Task: estimate the DFT-LDA result for ordered Sn₀.₅Si₀.₅O₂ (#65) (+2.4% (001) biaxial strain).
Answer: lowest optical phonon at the zone centre (negative if imaginary) 114.9 cm⁻¹

Q: What does EAM (force field) give for Fe₄Pt₅Ni₇ (#115)?
A: The lowest optical phonon at the zone centre (negative if imaginary) is 54.77 cm⁻¹.